Relaxed structures from a DFT study of these cases:
- the etch step (*O)(*Si)(*SiF)SiF + F2(g) → (*O)(*SiF)SiF2 + *SiF (F2 breaking the Si-Si back bond; O inserted in one of its back bonds) on Si(100)-(2×1), with one F on each dimer atom
- the etch step F2(g) → F (on a further Si) + F (on the site's own Si), with the surface's Si-Si (the named bond) parted (the first reaction of F2 near the Si-Si back bond of (*O)(*Si)(*SiF)SiF; O inserted in one of its back bonds) on Si(100)-(2×1), with one F on each dimer atom

They can include metastable forms, forms that only their symmetry keeps from distorting, and reference structures, such as a clean host or a free molecule. Many lattices were held, and may come from another functional. Learned potentials proposed many of the starting structures, and made any amorphous part.

A slab (10 F, 16 H, 1 O and 56 Si atoms), relaxed in r2SCAN+rVV10 with the first 32 atoms held:
83
Lattice="10.8715 0 0 0 10.8715 0 0 0 25" pbc="T T F"
H 0.806 0.806 6.004
H 6.24 0.804 6
H 1.912 1.912 6.004
H 7.35 1.914 6
H 3.523 3.523 6.004
H 8.957 3.522 6
H 4.63 4.63 6.004
H 10.068 4.632 6
H 0.804 6.24 6
H 6.241 6.241 6.004
H 1.914 7.35 6
H 7.348 7.348 6.004
H 3.522 8.957 6
H 8.959 8.959 6.004
H 4.632 10.068 6
H 10.066 10.066 6.004
Si 0 0 6.927
Si 5.436 0 6.927
Si 2.718 2.718 6.927
Si 8.154 2.718 6.927
Si 0 5.436 6.927
Si 5.436 5.436 6.927
Si 2.718 8.154 6.927
Si 8.154 8.154 6.927
Si 4.077 1.359 8.286
Si 9.513 1.359 8.286
Si 1.359 4.077 8.286
Si 6.795 4.077 8.286
Si 4.077 6.795 8.286
Si 9.513 6.795 8.286
Si 1.359 9.513 8.286
Si 6.795 9.513 8.286
Si 2.717 -0.001 9.639
Si 5.46 2.693 9.633
Si 8.183 5.406 9.642
Si 2.69 5.471 9.633
Si 0.001 8.153 9.639
Si 5.412 8.165 9.635
Si 8.152 0.01 9.657
Si -0.001 2.715 9.656
Si 4.054 4.064 10.891
Si 6.804 6.802 10.924
Si 1.317 1.3 10.987
Si 1.342 6.812 11.047
Si 4.079 9.526 11.034
Si 9.565 9.552 10.976
Si 6.802 1.365 11.062
Si 9.537 4.075 11.064
Si 2.706 2.719 12.225
Si 5.448 5.359 12.237
Si 8.164 8.164 12.23
Si 5.42 0.001 12.431
Si 8.189 2.711 12.448
Si 2.64 8.231 12.432
Si 0.139 10.723 12.42
Si 0.002 5.465 12.464
Si 4.321 6.974 13.439
Si 9.62 1.287 13.672
Si 3.986 1.4 13.683
Si 1.44 4.045 13.694
Si 6.777 4.123 13.728
Si 9.45 6.886 13.718
Si 6.866 9.482 13.676
Si 1.556 9.338 14.247
O 2.586 4.925 14.586
Si 0.478 2.263 14.94
Si 7.667 5.95 14.933
Si 5.977 7.686 14.945
Si 8.664 10.407 14.925
Si 2.213 0.584 15.023
Si 5.199 2.922 14.985
Si 10.315 8.66 15.01
F 2.463 8.471 15.362
Si 3.562 4.402 15.802
F 5.943 2.172 16.195
F 10.864 2.682 16.408
F 8.038 5.541 16.436
F 4.186 5.709 16.442
F 5.536 8.155 16.399
F 8.219 10.8 16.412
F 2.732 0.496 16.541
F 10.398 8.17 16.54
F 2.661 3.702 16.894

A slab (10 F, 16 H, 1 O and 56 Si atoms), relaxed in r2SCAN+rVV10 with the first 32 atoms held:
83
Lattice="10.8715 0 0 0 10.8715 0 0 0 25" pbc="T T F"
H 0.806 0.806 6.004
H 6.24 0.804 6
H 1.912 1.912 6.004
H 7.35 1.914 6
H 3.523 3.523 6.004
H 8.957 3.522 6
H 4.63 4.63 6.004
H 10.068 4.632 6
H 0.804 6.24 6
H 6.241 6.241 6.004
H 1.914 7.35 6
H 7.348 7.348 6.004
H 3.522 8.957 6
H 8.959 8.959 6.004
H 4.632 10.068 6
H 10.066 10.066 6.004
Si 0 0 6.927
Si 5.436 0 6.927
Si 2.718 2.718 6.927
Si 8.154 2.718 6.927
Si 0 5.436 6.927
Si 5.436 5.436 6.927
Si 2.718 8.154 6.927
Si 8.154 8.154 6.927
Si 4.077 1.359 8.286
Si 9.513 1.359 8.286
Si 1.359 4.077 8.286
Si 6.795 4.077 8.286
Si 4.077 6.795 8.286
Si 9.513 6.795 8.286
Si 1.359 9.513 8.286
Si 6.795 9.513 8.286
Si 8.134 0.019 9.642
Si 5.447 2.703 9.642
Si 10.859 2.732 9.639
Si 8.17 5.418 9.63
Si 2.7 5.456 9.642
Si 0.027 8.126 9.641
Si 5.414 8.175 9.645
Si 2.735 10.857 9.652
Si 4.081 4.091 10.938
Si 6.801 6.797 10.921
Si 9.522 9.509 10.918
Si 1.368 1.377 10.952
Si 9.502 4.066 11.039
Si 6.778 1.355 11.059
Si 1.363 6.784 11.075
Si 4.068 9.506 11.079
Si 8.154 8.163 12.245
Si 2.708 2.772 12.29
Si 5.463 5.434 12.257
Si 0.017 10.851 12.251
Si 8.154 2.706 12.43
Si 10.837 5.428 12.432
Si 5.414 0.013 12.467
Si 2.722 8.133 12.483
Si 9.514 1.237 13.681
Si 4.005 1.45 13.739
Si 1.243 3.945 13.739
Si 6.78 4.129 13.714
Si 4.21 6.763 13.729
Si 9.459 6.859 13.707
Si 6.849 9.467 13.708
Si 1.314 9.558 13.745
Si 2.196 0.515 14.933
Si 0.392 2.118 14.915
Si 7.677 5.942 14.922
Si 5.992 7.675 14.922
Si 10.365 8.649 14.929
Si 8.637 10.34 14.918
Si 5.04 3.177 14.971
O 2.001 4.754 14.972
Si 3.579 5.073 15.227
F 2.6 0.187 16.448
F 0.019 2.53 16.419
F 5.531 2.656 16.407
F 8.067 5.546 16.425
F 5.595 8.067 16.424
F 10.728 8.247 16.436
F 8.256 10.762 16.417
F 3.735 5.532 16.743
F 2.712 7.637 17.528
F 2.223 8.838 18.064

A slab (10 F, 16 H, 1 O and 56 Si atoms), relaxed in r2SCAN+rVV10 with the first 32 atoms held:
83
Lattice="10.8715 0 0 0 10.8715 0 0 0 25" pbc="T T F"
H 0.806 0.806 6.004
H 6.24 0.804 6
H 1.912 1.912 6.004
H 7.35 1.914 6
H 3.523 3.523 6.004
H 8.957 3.522 6
H 4.63 4.63 6.004
H 10.068 4.632 6
H 0.804 6.24 6
H 6.241 6.241 6.004
H 1.914 7.35 6
H 7.348 7.348 6.004
H 3.522 8.957 6
H 8.959 8.959 6.004
H 4.632 10.068 6
H 10.066 10.066 6.004
Si 0 0 6.927
Si 5.436 0 6.927
Si 2.718 2.718 6.927
Si 8.154 2.718 6.927
Si 0 5.436 6.927
Si 5.436 5.436 6.927
Si 2.718 8.154 6.927
Si 8.154 8.154 6.927
Si 4.077 1.359 8.286
Si 9.513 1.359 8.286
Si 1.359 4.077 8.286
Si 6.795 4.077 8.286
Si 4.077 6.795 8.286
Si 9.513 6.795 8.286
Si 1.359 9.513 8.286
Si 6.795 9.513 8.286
Si 8.131 0.02 9.641
Si 5.447 2.702 9.642
Si 10.859 2.733 9.638
Si 8.17 5.418 9.63
Si 2.701 5.454 9.642
Si 0.027 8.126 9.641
Si 5.413 8.176 9.645
Si 2.735 10.857 9.652
Si 4.08 4.087 10.939
Si 6.802 6.798 10.921
Si 9.519 9.509 10.915
Si 1.369 1.379 10.951
Si 9.502 4.067 11.039
Si 6.777 1.354 11.062
Si 1.364 6.784 11.075
Si 4.068 9.507 11.08
Si 8.154 8.164 12.247
Si 0.011 10.856 12.242
Si 2.71 2.768 12.297
Si 5.465 5.432 12.251
Si 8.153 2.707 12.43
Si 10.839 5.428 12.433
Si 5.411 0.013 12.472
Si 2.723 8.133 12.484
Si 9.516 1.24 13.68
Si 1.247 3.947 13.743
Si 6.778 4.13 13.712
Si 4.215 6.759 13.727
Si 9.461 6.858 13.707
Si 6.848 9.468 13.711
Si 1.306 9.563 13.734
Si 4.004 1.446 13.753
Si 2.188 0.507 14.941
Si 0.392 2.122 14.919
Si 7.68 5.94 14.921
Si 5.997 7.672 14.922
Si 10.361 8.655 14.924
Si 8.636 10.344 14.916
Si 5.04 3.181 14.976
O 2.005 4.756 14.975
Si 3.581 5.08 15.237
F 2.71 8.132 15.959
F 0.011 2.541 16.419
F 5.545 2.66 16.407
F 8.073 5.543 16.424
F 5.608 8.06 16.428
F 10.72 8.267 16.436
F 8.264 10.764 16.418
F 2.572 0.147 16.454
F 3.735 5.549 16.746
F 2.699 8.209 17.38

A slab (10 F, 16 H, 1 O and 56 Si atoms), relaxed in r2SCAN+rVV10 with the first 32 atoms held:
83
Lattice="10.8715 0 0 0 10.8715 0 0 0 25" pbc="T T F"
H 0.806 0.806 6.004
H 6.24 0.804 6
H 1.912 1.912 6.004
H 7.35 1.914 6
H 3.523 3.523 6.004
H 8.957 3.522 6
H 4.63 4.63 6.004
H 10.068 4.632 6
H 0.804 6.24 6
H 6.241 6.241 6.004
H 1.914 7.35 6
H 7.348 7.348 6.004
H 3.522 8.957 6
H 8.959 8.959 6.004
H 4.632 10.068 6
H 10.066 10.066 6.004
Si 0 0 6.927
Si 5.436 0 6.927
Si 2.718 2.718 6.927
Si 8.154 2.718 6.927
Si 0 5.436 6.927
Si 5.436 5.436 6.927
Si 2.718 8.154 6.927
Si 8.154 8.154 6.927
Si 4.077 1.359 8.286
Si 9.513 1.359 8.286
Si 1.359 4.077 8.286
Si 6.795 4.077 8.286
Si 4.077 6.795 8.286
Si 9.513 6.795 8.286
Si 1.359 9.513 8.286
Si 6.795 9.513 8.286
Si 8.133 0.02 9.64
Si 5.446 2.706 9.643
Si 10.859 2.729 9.639
Si 8.168 5.419 9.629
Si 2.703 5.455 9.642
Si 0.032 8.125 9.641
Si 5.409 8.178 9.645
Si 2.733 10.857 9.652
Si 4.081 4.093 10.944
Si 6.794 6.796 10.918
Si 9.527 9.511 10.911
Si 1.369 1.374 10.955
Si 9.501 4.066 11.033
Si 6.776 1.354 11.057
Si 1.374 6.787 11.077
Si 4.062 9.506 11.083
Si 8.154 8.165 12.226
Si 2.71 2.768 12.293
Si 5.457 5.443 12.267
Si 0.018 10.847 12.255
Si 8.152 2.706 12.422
Si 10.847 5.424 12.418
Si 5.405 0.017 12.466
Si 2.726 8.135 12.502
Si 9.516 1.246 13.674
Si 1.247 3.947 13.735
Si 6.777 4.122 13.707
Si 9.465 6.856 13.675
Si 6.852 9.471 13.686
Si 4 1.448 13.752
Si 4.224 6.775 13.762
Si 1.306 9.555 13.763
Si 2.185 0.516 14.948
Si 0.388 2.128 14.916
Si 7.707 5.922 14.898
Si 6.049 7.666 14.911
Si 10.33 8.651 14.911
Si 8.627 10.352 14.899
Si 5.038 3.182 14.978
O 2.004 4.764 14.962
Si 3.577 5.08 15.249
F 0.004 2.55 16.414
F 5.545 2.659 16.408
F 8.112 5.533 16.399
F 5.784 8.064 16.447
F 10.592 8.239 16.443
F 8.253 10.76 16.402
F 2.575 0.194 16.468
F 3.706 5.523 16.769
F 2.06 8.207 16.769
F 3.469 8.328 16.759

A slab (10 F, 16 H, 1 O and 56 Si atoms), relaxed in r2SCAN+rVV10 with the first 32 atoms held:
83
Lattice="10.8715 0 0 0 10.8715 0 0 0 25" pbc="T T F"
H 0.806 0.806 6.004
H 6.24 0.804 6
H 1.912 1.912 6.004
H 7.35 1.914 6
H 3.523 3.523 6.004
H 8.957 3.522 6
H 4.63 4.63 6.004
H 10.068 4.632 6
H 0.804 6.24 6
H 6.241 6.241 6.004
H 1.914 7.35 6
H 7.348 7.348 6.004
H 3.522 8.957 6
H 8.959 8.959 6.004
H 4.632 10.068 6
H 10.066 10.066 6.004
Si 0 0 6.927
Si 5.436 0 6.927
Si 2.718 2.718 6.927
Si 8.154 2.718 6.927
Si 0 5.436 6.927
Si 5.436 5.436 6.927
Si 2.718 8.154 6.927
Si 8.154 8.154 6.927
Si 4.077 1.359 8.286
Si 9.513 1.359 8.286
Si 1.359 4.077 8.286
Si 6.795 4.077 8.286
Si 4.077 6.795 8.286
Si 9.513 6.795 8.286
Si 1.359 9.513 8.286
Si 6.795 9.513 8.286
Si 8.127 0.025 9.63
Si 10.857 2.73 9.642
Si 2.716 5.44 9.64
Si 8.153 5.428 9.649
Si 0.035 8.121 9.629
Si 5.429 8.162 9.637
Si 2.731 10.856 9.644
Si 5.437 2.724 9.659
Si 9.503 9.49 10.881
Si 1.371 1.37 10.958
Si 4.116 4.146 10.988
Si 9.508 4.072 11.044
Si 6.735 6.753 10.964
Si 4.085 9.512 11.042
Si 6.786 1.361 11.053
Si 1.382 6.784 11.05
Si 8.124 8.164 12.197
Si 10.826 10.841 12.234
Si 2.72 2.781 12.275
Si 5.407 0.019 12.445
Si 8.155 2.712 12.434
Si 0.013 5.423 12.426
Si 5.319 5.578 12.423
Si 2.793 8.091 12.432
Si 1.545 9.735 13.529
Si 6.747 4.149 13.649
Si 9.407 6.813 13.623
Si 9.516 1.235 13.701
Si 4.071 1.516 13.724
Si 1.268 3.927 13.747
Si 6.806 9.436 13.666
Si 4.002 7.019 14.197
Si 2.291 0.595 14.913
Si 0.41 2.109 14.923
Si 7.676 5.885 14.886
F 0.665 8.908 14.925
Si 8.485 10.413 14.924
Si 5.097 3.211 14.987
O 2.027 4.664 15.008
Si 6.072 7.658 14.996
Si 9.874 8.483 15.16
F 3.152 7.999 15.297
Si 3.584 5.04 15.356
F 8.187 5.47 16.349
F 8.043 0.042 16.377
F 2.608 0.069 16.389
F 0.03 2.506 16.427
F 5.634 2.614 16.377
F 6.002 8.15 16.525
F 9.976 8.032 16.67
F 3.639 5.308 16.924

A slab (10 F, 16 H, 1 O and 56 Si atoms), relaxed in r2SCAN+rVV10 with the first 32 atoms held:
83
Lattice="10.8715 0 0 0 10.8715 0 0 0 25" pbc="T T F"
H 0.806 0.806 6.004
H 6.24 0.804 6
H 1.912 1.912 6.004
H 7.35 1.914 6
H 3.523 3.523 6.004
H 8.957 3.522 6
H 4.63 4.63 6.004
H 10.068 4.632 6
H 0.804 6.24 6
H 6.241 6.241 6.004
H 1.914 7.35 6
H 7.348 7.348 6.004
H 3.522 8.957 6
H 8.959 8.959 6.004
H 4.632 10.068 6
H 10.066 10.066 6.004
Si 0 0 6.927
Si 5.436 0 6.927
Si 2.718 2.718 6.927
Si 8.154 2.718 6.927
Si 0 5.436 6.927
Si 5.436 5.436 6.927
Si 2.718 8.154 6.927
Si 8.154 8.154 6.927
Si 4.077 1.359 8.286
Si 9.513 1.359 8.286
Si 1.359 4.077 8.286
Si 6.795 4.077 8.286
Si 4.077 6.795 8.286
Si 9.513 6.795 8.286
Si 1.359 9.513 8.286
Si 6.795 9.513 8.286
Si 2.727 0.003 9.609
Si 8.133 0.019 9.641
Si 5.453 2.707 9.646
Si 10.852 2.743 9.642
Si 2.698 5.452 9.64
Si 0.026 8.121 9.641
Si 5.434 8.15 9.634
Si 8.163 5.419 9.682
Si 1.343 1.346 10.921
Si 4.059 4.072 10.941
Si 9.502 9.488 10.913
Si 6.734 6.759 11.007
Si 4.112 9.562 10.966
Si 6.806 1.378 11.062
Si 9.56 4.093 11.097
Si 1.379 6.79 11.073
Si 2.728 2.677 12.244
Si 10.84 10.866 12.235
Si 8.169 8.117 12.257
Si 2.739 8.268 12.325
Si 5.294 5.428 12.383
Si 5.459 10.845 12.416
Si 8.154 2.753 12.452
Si 0.087 5.417 12.538
Si 4.027 1.342 13.684
Si 9.522 1.278 13.7
Si 6.723 4.14 13.743
Si 9.479 6.826 13.739
Si 4.133 7.044 13.736
Si 6.905 9.473 13.696
Si 1.3 9.567 13.665
Si 1.434 3.862 13.793
Si 2.207 0.449 14.917
Si 0.431 2.098 14.94
O 2.52 4.378 14.933
Si 7.66 5.945 14.949
F 3.022 6.766 14.876
Si 10.397 8.648 14.902
Si 8.682 10.353 14.922
Si 5.303 2.785 15.024
Si 6.021 7.728 14.952
F 6.191 1.9 16.032
Si 3.59 3.97 16.079
F 2.626 0.016 16.4
F 0.03 2.509 16.436
F 10.809 8.287 16.407
F 8.321 10.703 16.441
F 8.031 5.544 16.456
F 5.636 8.137 16.451
F 4.085 5.264 16.834
F 2.866 3.041 17.135
